{"compound": "orthorhombic BaCu₂O₄", "space_group": "No. 62", "system": "temperature: 300", "method": "r2SCAN+U", "c-axis lattice thermal conductivity at 300 K from the Boltzmann transport equation with r2SCAN+U [W m⁻¹ K⁻¹]": 2.96}